1. wurtzite GaN in P63mc, Re on Ga's site, charge +3, spin 1/2, about Cs symmetry, nucleus: Ga with 4 N at 1.91 to 2.08 Å, 3.25 Å from the atom with the most spin, mean of 2 alike: HSE06 ⁶⁹Ga quadrupolar coupling constant CQ 43.4 MHz, asymmetry parameter of the electric-field-gradient (EFG) tensor 0.23, Voronoi spin population of the atom 0.012 electrons, s-orbital spin population in the atom's PAW sphere 0.004 electrons, p-orbital spin population in the atom's PAW sphere 0.009 electrons, Nd↑ − Nd↓ in the atom's PAW sphere 0.002 electrons